Computed values

[HSE06] zircon-type HfSiO4: calculated widest DOS gap near the Fermi level EF = 7.238 eV, calculated electronic gap between occupied and empty levels = 7.238 eV; vs expt.: HfSiO4 (amorphous): band gap 6.0 eV